## amorphous InGaZnO4 with a low mass density of 5.24 g cm⁻³, O atom (bonded to 1 In, 1 Ga and 1 Zn at 1.82 to 2.17 Å), quenched structure 1, no defects
DFT (r2SCAN) results
remark: such values missed their lab check; a learned potential made the glass
quadrupole coupling C_Q of ¹⁷O: 4.84 MHz
field-gradient asymmetry η: 0.63